Computed values

near-interface Ge vacancy in a pseudomorphic Si0.75Ge0.25/Si(001) heterostructure, 7.6 angstroms inside the Si0.75Ge0.25 from interface 1, at a site with 2 Ge and 2 Si bonds
functional: DFT-HSE06
remark: one site in one model; this method missed its lab check
vertical level above valence band of Si0.75Ge0.25 (charge 0 to -1): 0.64 eV
relaxation energy after the vertical transition (charge 0 to -1): 0.17 eV
vertical level above valence band of Si0.75Ge0.25 (charge -1 to 0): 0.31 eV
relaxation energy after the vertical transition (charge -1 to 0): 0.16 eV
mass-weighted displacement ΔQ between the charge states (0/-1): 3.1 amu^½ Å